DFT results

compound & symmetry & functional & result \\
\hline
CuVO(SeO3)2 & P21/c & r2SCAN+rVV10 & n(O 2p) per atom summed over filled states 4.7; mean energy of the filled oxygen 2p states measured from the valence band edge -4.46 eV \\
Sc2RuSi2 & C2/m & DFT-r2SCAN & n(Sc 3d) per atom summed over filled states 1.8; occupied Sc 3d band center relative to the Fermi level -2.06 eV; n(Ru 4d) per atom summed over filled states 7.5; occupied Ru 4d band center relative to the Fermi level -2.77 eV; n(Si 3p) per atom summed over filled states 3.1; occupied Si 3p band center relative to the Fermi level -3.33 eV \\
PbSb4S7 & P21/m & r2SCAN+rVV10 & n(S 3p) per atom summed over filled states 4.6; mean energy of the filled sulfur 3p states measured from the valence band edge -2.65 eV \\
Tl3Pu2O7 & Cmmm & r2SCAN+rVV10 & n(Pu 5f) per atom summed over filled states 4.8; occupied Pu 5f band center relative to the Fermi level -2.06 eV; n(O 2p) per atom summed over filled states 4.5; occupied O 2p band center relative to the Fermi level -3.26 eV \\
TaNb5Mo6 & #71 & DFT-r2SCAN & n(Ta 5d) per atom summed over filled states 3.9; occupied Ta 5d band center relative to the Fermi level -2.10 eV; n(Nb 4d) per atom summed over filled states 4.2; occupied Nb 4d band center relative to the Fermi level -2.10 eV; n(Mo 4d) per atom summed over filled states 5.3; occupied Mo 4d band center relative to the Fermi level -2.00 eV \\
LiPdGeO4 & Imma & DFT-r2SCAN & n(Pd 4d) per atom summed over filled states 8.2; mean energy of the filled palladium 4d states measured from the valence band edge -3.56 eV; n(Ge 4s) per atom summed over filled states 0.6; mean energy of the filled germanium 4s states measured from the valence band edge -8.67 eV; n(Ge 4p) per atom summed over filled states 0.9; mean energy of the filled germanium 4p states measured from the valence band edge -5.93 eV \\
Zr5Sb3As & #193 & DFT-r2SCAN & n(As 4s) per atom summed over filled states 1.5; occupied As 4s band center relative to the Fermi level -12.18 eV; n(As 4p) per atom summed over filled states 3.6; occupied As 4p band center relative to the Fermi level -4.30 eV \\
LaGa(PO4)2 & #147 & DFT-r2SCAN & n(La 5d) per atom summed over filled states 1.0; mean energy of the filled lanthanum 5d states measured from the valence band edge -2.64 eV; n(La 4f) per atom summed over filled states 0.2; mean energy of the filled lanthanum 4f states measured from the valence band edge -1.53 eV; n(Ga 4s) per atom summed over filled states 0.5; mean energy of the filled gallium 4s states measured from the valence band edge -7.53 eV \\
CsCu(SO4)2 & #2 & DFT-r2SCAN & n(Cs 5p) per atom summed over filled states 6.0; mean energy of the filled cesium 5p states measured from the valence band edge -5.41 eV; n(Cu 3d) per atom summed over filled states 9.1; mean energy of the filled copper 3d states measured from the valence band edge -2.33 eV; n(S 3p) per atom summed over filled states 1.2; mean energy of the filled sulfur 3p states measured from the valence band edge -5.92 eV \\
Ta4Cu2N & #227 & DFT-r2SCAN & n(Ta 5d) per atom summed over filled states 4.0; occupied Ta 5d band center relative to the Fermi level -2.71 eV; n(Cu 3d) per atom summed over filled states 9.6; occupied Cu 3d band center relative to the Fermi level -4.10 eV; n(N 2p) per atom summed over filled states 4.1; occupied N 2p band center relative to the Fermi level -6.43 eV \\
Ti2VIr2CuAl2 & P-4m2 & DFT-r2SCAN & n(Ti 3d) per atom summed over filled states 2.9; occupied Ti 3d band center relative to the Fermi level -2.38 eV; n(V 3d) per atom summed over filled states 3.9; occupied V 3d band center relative to the Fermi level -1.73 eV; n(Ir 5d) per atom summed over filled states 8.0; occupied Ir 5d band center relative to the Fermi level -3.43 eV \\
CaNbAl11 & #12 & DFT-r2SCAN & n(Nb 4d) per atom summed over filled states 5.0; occupied Nb 4d band center relative to the Fermi level -2.08 eV; n(Al 3p) per atom summed over filled states 2.1; occupied Al 3p band center relative to the Fermi level -3.91 eV \\
Ra2CuPoO6 & I4/mmm & r2SCAN+U & n(Cu 3d) per atom summed over filled states 9.2; mean energy of the filled copper 3d states measured from the valence band edge -3.61 eV; n(Po 6p) per atom summed over filled states 1.3; mean energy of the filled polonium 6p states measured from the valence band edge -4.84 eV; n(O 2p) per atom summed over filled states 5.2; mean energy of the filled oxygen 2p states measured from the valence band edge -1.89 eV \\
Sr6Ir2In & Immm & DFT-r2SCAN & n(Ir 5d) per atom summed over filled states 8.7; occupied Ir 5d band center relative to the Fermi level -1.86 eV; n(In 5s) per atom summed over filled states 1.7; occupied In 5s band center relative to the Fermi level -4.98 eV; n(In 5p) per atom summed over filled states 3.4; occupied In 5p band center relative to the Fermi level -0.84 eV \\
CH6Cl6N3Sb & P21/c & r2SCAN+rVV10 & n(N 2p) per atom summed over filled states 4.2; mean energy of the filled nitrogen 2p states measured from the valence band edge -4.70 eV; n(H 1s) per atom summed over filled states 0.5; mean energy of the filled hydrogen 1s states measured from the valence band edge -7.02 eV; n(Cl 3p) per atom summed over filled states 5.4; mean energy of the filled chlorine 3p states measured from the valence band edge -1.61 eV \\
KIr2As2 & #139 & DFT-r2SCAN & n(As 4p) per atom summed over filled states 3.6; occupied As 4p band center relative to the Fermi level -4.77 eV \\
Ta3MoSe2S6 & Imm2 & r2SCAN+rVV10 & n(Ta 5d) per atom summed over filled states 3.8; n(Mo 4d) per atom summed over filled states 5.2; occupied Mo 4d band center relative to the Fermi level -2.74 eV; n(Se 4p) per atom summed over filled states 4.2; occupied Se 4p band center relative to the Fermi level -3.00 eV; n(S 3p) per atom summed over filled states 4.4 \\
SmPtGe2 & #71 & DFT-r2SCAN & n(Sm 5d) per atom summed over filled states 2.2; occupied Sm 5d band center relative to the Fermi level -2.97 eV; n(Pt 5d) per atom summed over filled states 8.9; occupied Pt 5d band center relative to the Fermi level -4.28 eV; n(Ge 4s) per atom summed over filled states 1.4; occupied Ge 4s band center relative to the Fermi level -9.11 eV \\
LaMg2Ni3 & #191 & DFT-r2SCAN & n(La 5d) per atom summed over filled states 2.8; occupied La 5d band center relative to the Fermi level -2.83 eV; n(La 4f) per atom summed over filled states 0.3; occupied La 4f band center relative to the Fermi level -1.85 eV; n(Ni 3d) per atom summed over filled states 9.0; occupied Ni 3d band center relative to the Fermi level -1.92 eV \\
LaZnAl & #74 & DFT-r2SCAN & n(Al 3p) per atom summed over filled states 2.4; occupied Al 3p band center relative to the Fermi level -2.54 eV \\
Sn3SbAs4 & #65 & DFT-r2SCAN & n(Sn 5s) per atom summed over filled states 1.6; occupied Sn 5s band center relative to the Fermi level -6.83 eV; n(Sn 5p) per atom summed over filled states 2.1; n(Sb 5s) per atom summed over filled states 1.8; occupied Sb 5s band center relative to the Fermi level -9.03 eV; n(Sb 5p) per atom summed over filled states 2.8 \\
La3Pd2Ag3 & Cmcm & DFT-r2SCAN & n(La 5d) per atom summed over filled states 2.2; occupied La 5d band center relative to the Fermi level -2.09 eV; n(La 4f) per atom summed over filled states 0.2; occupied La 4f band center relative to the Fermi level -2.21 eV; n(Pd 4d) per atom summed over filled states 9.3; occupied Pd 4d band center relative to the Fermi level -3.10 eV \\
ScMgRhSn & #216 & DFT-r2SCAN & n(Sn 5p) per atom summed over filled states 3.5; mean energy of the filled tin 5p states measured from the valence band edge -3.39 eV \\
Pt2Au3 & #166 & DFT-r2SCAN & n(Pt 5d) per atom summed over filled states 9.0; occupied Pt 5d band center relative to the Fermi level -2.88 eV; n(Au 5d) per atom summed over filled states 9.7; occupied Au 5d band center relative to the Fermi level -4.28 eV \\
C16H15BrN2OS2 & #2 & r2SCAN+rVV10 & n(C 2p) per atom summed over filled states 2.8; mean energy of the filled carbon 2p states measured from the valence band edge -5.10 eV; n(H 1s) per atom summed over filled states 0.7; mean energy of the filled hydrogen 1s states measured from the valence band edge -5.93 eV; n(O 2p) per atom summed over filled states 4.2; mean energy of the filled oxygen 2p states measured from the valence band edge -4.75 eV \\
V4Rh5Zn & #123 & DFT-r2SCAN & n(V 3d) per atom summed over filled states 3.8; occupied V 3d band center relative to the Fermi level -2.21 eV; n(Rh 4d) per atom summed over filled states 8.3; occupied Rh 4d band center relative to the Fermi level -3.16 eV; n(Zn 3d) per atom summed over filled states 10; occupied Zn 3d band center relative to the Fermi level -7.17 eV \\
CeScSi & I4/mmm & DFT-r2SCAN & n(Si 3p) per atom summed over filled states 3.2; occupied Si 3p band center relative to the Fermi level -1.92 eV \\
KCuHgS2 & #13 & r2SCAN+rVV10 & n(K 3p) per atom summed over filled states 6.0; mean energy of the filled potassium 3p states measured from the valence band edge -13.56 eV; n(Cu 3d) per atom summed over filled states 9.7; mean energy of the filled copper 3d states measured from the valence band edge -1.89 eV; n(Hg 5d) per atom summed over filled states 10; mean energy of the filled mercury 5d states measured from the valence band edge -6.77 eV \\
GdCrIrO6 & #163 & r2SCAN+U & n(Ir 5d) per atom summed over filled states 6.2; mean energy of the filled iridium 5d states measured from the valence band edge -4.89 eV; n(O 2p) per atom summed over filled states 4.8; mean energy of the filled oxygen 2p states measured from the valence band edge -3.60 eV \\
PrV2O6(IO3) & #57 & DFT-r2SCAN & n(Pr 5d) per atom summed over filled states 1.1; mean energy of the filled praseodymium 5d states measured from the valence band edge -2.91 eV; n(V 3d) per atom summed over filled states 2.9; mean energy of the filled vanadium 3d states measured from the valence band edge -3.15 eV; n(I 5p) per atom summed over filled states 2.2; mean energy of the filled iodine 5p states measured from the valence band edge -4.90 eV \\
La2PdPtCu & #11 & DFT-r2SCAN & n(La 5d) per atom summed over filled states 2.1; occupied La 5d band center relative to the Fermi level -2.52 eV; n(La 4f) per atom summed over filled states 0.2; occupied La 4f band center relative to the Fermi level -2.40 eV; n(Pd 4d) per atom summed over filled states 9.2; occupied Pd 4d band center relative to the Fermi level -3.42 eV \\
CeMgNi2As2 & #164 & DFT-r2SCAN & n(Ce 5d) per atom summed over filled states 2.4; n(Ce 4f) per atom summed over filled states 1.2; occupied Ce 4f band center relative to the Fermi level -0.43 eV; n(Ni 3d) per atom summed over filled states 9.0; occupied Ni 3d band center relative to the Fermi level -1.78 eV; n(As 4s) per atom summed over filled states 1.6 \\